First-principles data

NiC₂N₂Se₂ (C2/m, #12) by r2SCAN+rVV10 → Voigt–Reuss–Hill shear modulus 14.37 GPa, Young's modulus (Voigt–Reuss–Hill average) 36.68 GPa, highest spin magnetic moment among all atomic sites 1.414 μB, Poisson's ratio (Hill) 0.276
SrScPd₂Al (I4̄m2, #119) by MACE-MPA-0 (machine-learned potential) → Voigt–Reuss–Hill shear modulus 24.35 GPa, Young's modulus (Voigt–Reuss–Hill average) 64.04 GPa, C11 78.05 GPa, C12 48.32 GPa, C13 44.95 GPa, C33 86.96 GPa
ScCuS₂ (P3m1, #156) by HSE06 → Voigt–Reuss–Hill shear modulus 37.58 GPa, Young's modulus (Voigt–Reuss–Hill average) 98.00 GPa, C11 149.1 GPa, C12 55.22 GPa, C13 50.73 GPa, C33 139.1 GPa
Pt₈Al (I4/mmm, #139) by MEAM (force field) → Voigt–Reuss–Hill shear modulus 70.02 GPa, Young's modulus (Voigt–Reuss–Hill average) 194.1 GPa, C11 384.2 GPa, C12 218.4 GPa, C13 247.2 GPa, C33 354.1 GPa
BeZn₂Se₃ (P3m1, #156) by PET-OMAD-S+D3(BJ) (machine-learned potential) → Voigt–Reuss–Hill shear modulus 32.40 GPa, Young's modulus (Voigt–Reuss–Hill average) 84.44 GPa, Poisson's ratio (Hill) 0.303, polycrystalline longitudinal elastic wave velocity vl 4.678 km s⁻¹, speed of sound (shear waves, polycrystal) 2.486 km s⁻¹, θD from elastic constants 305.3 K
NiAl2O4 (Fd-3m) by rigid-ion Morse (force field) → Voigt–Reuss–Hill shear modulus 82.76 GPa, Young's modulus (Voigt–Reuss–Hill average) 221.0 GPa, C11 283.6 GPa, C12 193.1 GPa, C44 123.8 GPa, Poisson's ratio (Hill) 0.335
Zn₄SSePoTe (I4̄, #82) by PET-MAD-S 1.6 (machine-learned potential) → Voigt–Reuss–Hill shear modulus 25.30 GPa, Young's modulus (Voigt–Reuss–Hill average) 65.62 GPa, maximum zone-centre phonon frequency ω_max of the modelled cell 267.2 cm-1, mixing enthalpy with respect to I4̄2m Zn₄SSeTe₂ and I4̄2m Zn₄SSePo₂ 3.002 meV/atom, Poisson's ratio (Hill) 0.297, polycrystalline longitudinal elastic wave velocity vl 3.886 km s⁻¹
Ba3Sr3Au4Zn4As8 (C2/m) by PET-MAD-S 1.6+D3(BJ) (machine-learned potential) → Voigt–Reuss–Hill shear modulus 31.68 GPa, Young's modulus (Voigt–Reuss–Hill average) 80.48 GPa, maximum zone-centre phonon frequency ω_max of the modelled cell 208.1 cm-1, mixing enthalpy with respect to P3̄m1 Ba₃Au₂Zn₂As₄ and P3̄m1 Sr₃Au₂Zn₂As₄ 8.165 meV/atom, Poisson's ratio (Hill) 0.270, polycrystalline longitudinal elastic wave velocity vl 3.761 km s⁻¹
Mn₃Fe₃Ni₄ (P4/mmm, #123) by MEAM (force field) → Voigt–Reuss–Hill shear modulus 60.81 GPa, Young's modulus (Voigt–Reuss–Hill average) 162.6 GPa, C11 293.4 GPa, C12 81.26 GPa, C13 120.9 GPa, C33 262.2 GPa
Y₃MnAl₃Si₂ (P6̄2m, #189) by PET-OMat-S (machine-learned potential) (remark: not the ground state) → Voigt–Reuss–Hill shear modulus 64.52 GPa, Young's modulus (Voigt–Reuss–Hill average) 151.4 GPa, C11 147.4 GPa, C12 30.63 GPa, C13 50.58 GPa, C33 137.8 GPa
Sr₈ZnAg (Cmmm, #65) by PET-OMat-S (machine-learned potential) → Voigt–Reuss–Hill shear modulus 8.22 GPa, Young's modulus (Voigt–Reuss–Hill average) 20.69 GPa, maximum zone-centre phonon frequency ω_max of the modelled cell 109.0 cm-1, mixing enthalpy with respect to I4/mmm Sr₄Zn and I4/mmm Sr₄Ag 6.679 meV/atom, Poisson's ratio (Hill) 0.258, polycrystalline longitudinal elastic wave velocity vl 2.782 km s⁻¹
Hf₄ZrSSe₉ (Cm, #8) by PET-MAD-S 1.6+D3(BJ) (machine-learned potential) → Voigt–Reuss–Hill shear modulus 22.74 GPa, Young's modulus (Voigt–Reuss–Hill average) 55.89 GPa, maximum zone-centre phonon frequency ω_max of the modelled cell 299.0 cm-1, mixing enthalpy with respect to Cm Hf₅SSe₉ and Cm Zr₅SSe₉ 0.802 meV/atom, Poisson's ratio (Hill) 0.229
CaO2 (Immm) by MACE-MPA-0 (machine-learned potential) → Voigt–Reuss–Hill shear modulus 42.44 GPa, Young's modulus (Voigt–Reuss–Hill average) 110.9 GPa, Poisson's ratio (Hill) 0.306, polycrystalline longitudinal elastic wave velocity vl 7.075 km s⁻¹, speed of sound (shear waves, polycrystal) 3.738 km s⁻¹, θD from elastic constants 527.3 K
CoPt₃Cu₂ (Pmm2, #25) by EAM (force field) → Voigt–Reuss–Hill shear modulus 47.85 GPa, Young's modulus (Voigt–Reuss–Hill average) 132.4 GPa, Poisson's ratio (Hill) 0.383, polycrystalline longitudinal elastic wave velocity vl 3.940 km s⁻¹, speed of sound (shear waves, polycrystal) 1.716 km s⁻¹, θD from elastic constants 244.5 K
BiSb₅Se₄S₂Te₃ (P1, #1) by PET-OMat-S+D3(BJ) (machine-learned potential) → Voigt–Reuss–Hill shear modulus 17.19 GPa, Young's modulus (Voigt–Reuss–Hill average) 44.09 GPa, maximum zone-centre phonon frequency ω_max of the modelled cell 218.3 cm-1, mixing enthalpy with respect to P1̄ Bi₆Se₄S₂Te₃ and P1̄ Sb₆Se₄S₂Te₃ -0.089 meV/atom, Poisson's ratio (Hill) 0.282
Zr₂TaNb₂Fe (C2/m, #12) by MACE-MPA-0 (machine-learned potential) → Voigt–Reuss–Hill shear modulus 47.73 GPa, Young's modulus (Voigt–Reuss–Hill average) 128.7 GPa, maximum zone-centre phonon frequency ω_max of the modelled cell 194.2 cm-1, mixing enthalpy with respect to R3̄m Zr₂Nb₃Fe and R3̄m Zr₂Ta₃Fe 1.383 meV/atom, Poisson's ratio (Hill) 0.348, polycrystalline longitudinal elastic wave velocity vl 4.772 km s⁻¹
Al₂B₅N₇ (C2, #5) by PET-OMat-S (machine-learned potential) → Voigt–Reuss–Hill shear modulus 223.9 GPa, Young's modulus (Voigt–Reuss–Hill average) 535.1 GPa, Poisson's ratio (Hill) 0.195, empirical Vickers hardness estimate 33.80 GPa
V₄Mo₃ (R3̄m, #166) by PET-OMAD-S (machine-learned potential) → Voigt–Reuss–Hill shear modulus 47.37 GPa, Young's modulus (Voigt–Reuss–Hill average) 132.0 GPa, C11 263.6 GPa, C12 166.7 GPa, C13 184.8 GPa, C33 249.4 GPa
Au3Ag2Zn2 (C2/m) by MACE-MPA-0 (machine-learned potential) → Voigt–Reuss–Hill shear modulus 19.73 GPa, Young's modulus (Voigt–Reuss–Hill average) 55.37 GPa, Poisson's ratio (Hill) 0.403, polycrystalline longitudinal elastic wave velocity vl 3.057 km s⁻¹, speed of sound (shear waves, polycrystal) 1.232 km s⁻¹, θD from elastic constants 161.2 K
Rb₂NaLiTe₂ (P4̄m2, #115) by r²SCAN → Voigt–Reuss–Hill shear modulus 9.60 GPa, Young's modulus (Voigt–Reuss–Hill average) 24.55 GPa, C11 33.89 GPa, C12 8.76 GPa, C13 13.53 GPa, C33 26.96 GPa
Ga3NPAs (Imm2) by PET-OMAD-S+D3(BJ) (machine-learned potential) → Voigt–Reuss–Hill shear modulus 48.78 GPa, Young's modulus (Voigt–Reuss–Hill average) 126.2 GPa, Poisson's ratio (Hill) 0.294, empirical Vickers hardness estimate 7.365 GPa, polycrystalline longitudinal elastic wave velocity vl 5.598 km s⁻¹, speed of sound (shear waves, polycrystal) 3.026 km s⁻¹
Ti₁₂Zn₃Sn (Im3̄m, #229) by MACE-MPA-0 (machine-learned potential) → Voigt–Reuss–Hill shear modulus 35.30 GPa, Young's modulus (Voigt–Reuss–Hill average) 94.61 GPa, maximum zone-centre phonon frequency ω_max of the modelled cell 189.1 cm-1, mixing enthalpy with respect to Pm3̄m Ti₃Sn and Pm3̄m Ti₃Zn 8.542 meV/atom, Poisson's ratio (Hill) 0.340
HfZr₄CN₄ (Imm2, #44) by PET-OMAD-S (machine-learned potential) → Voigt–Reuss–Hill shear modulus 141.5 GPa, Young's modulus (Voigt–Reuss–Hill average) 353.2 GPa, Poisson's ratio (Hill) 0.248, polycrystalline longitudinal elastic wave velocity vl 7.032 km s⁻¹, speed of sound (shear waves, polycrystal) 4.071 km s⁻¹, θD from elastic constants 589.4 K
VGaO₂ (R3̄m, #166) by PET-MAD-S 1.6 (machine-learned potential) → Voigt–Reuss–Hill shear modulus 121.8 GPa, Young's modulus (Voigt–Reuss–Hill average) 298.2 GPa, C11 366.5 GPa, C12 186.6 GPa, C13 -3.48 GPa, C33 530.7 GPa